{"compound": "orthorhombic ZrNbTi2O8", "space_group": "C222, orthorhombic", "method": "GGA-PBE", "remark": "doubtful: the average over energy may be far from the value at the Fermi level itself, and can even change the other way", "density of states within about 0.4 eV of the Fermi level [states/eV per atom]": 0.351}